DFT results

[a learned potential, which relaxed it where DFT didn't] Pd13Be3 (space group P1): volume, as a learned potential alone relaxes it = 13.51 Å³ per atom, formation energy, as a learned potential alone relaxes it = -0.199 eV per atom, energy above rivals, as a learned potential alone relaxes it = 110 meV per atom
[a learned potential, which relaxed it where DFT didn't] CsMg4Ga4 (space group P4/mmm): volume, as a learned potential alone relaxes it = 24.33 Å³ per atom, formation energy, as a learned potential alone relaxes it = -0.033 eV per atom, energy above rivals, as a learned potential alone relaxes it = 119 meV per atom